compound & method & remark & result \\
\hline
non-crystalline cobalt-niobium-boron (78 at.% Co, 15 at.% Nb and 7 at.% B) & r2SCAN meta-GGA & a learned potential made the glass & gravimetric density 8.733 g/cm³; mean coordination number ⟨r⟩ 12.3; bond length (mean) 2.536 Å; formation energy E$_{f}$ 0.0585 eV/atom \\
amorphous La72Sr28 oxide & r2SCAN meta-GGA & a learned potential made the glass & static dielectric constant 20.6 \\
Hf-Lu-Zr-O glass (cation ratio Hf:Lu:Zr = 35:34:31) & r2SCAN meta-GGA & a learned potential made the glass & static dielectric constant 19.3 \\
germanium-arsenic-selenium glass (45 at.% Ge, 16 at.% As and 39 at.% Se) & r2SCAN+rVV10 & a learned potential made the glass & gravimetric density 4.848 g/cm³; Young's modulus (Y) 38.6 GPa; mean coordination number ⟨r⟩ 3.06; bond length (mean) 2.465 Å; formation energy E$_{f}$ -0.0599 eV/atom \\
Si$_{30.5}$Mg$_{9.1}$O$_{41.1}$N$_{19.3}$ glass & r2SCAN meta-GGA & a learned potential made the glass & static dielectric constant 6.80 \\
amorphous Ta73Ti17Si10 oxide & r2SCAN+rVV10 & a learned potential made the glass & gravimetric density 6.644 g/cm³; Young's modulus (Y) 99.8 GPa; average cation CN 5.49; bond length (mean) 1.928 Å; formation energy E$_{f}$ -3.06 eV/atom \\
amorphous Ge29Si14Te57 & r2SCAN+rVV10 & a learned potential made the glass & gravimetric density 4.979 g/cm³; Young's modulus (Y) 23.9 GPa; mean coordination number ⟨r⟩ 2.82; bond length (mean) 2.629 Å; formation energy E$_{f}$ 0.0401 eV/atom \\
amorphous Si71Sc29 oxide & HSE06 hybrid DFT & a learned potential made the glass & calculated electronic gap counting tail states 5.82 eV \\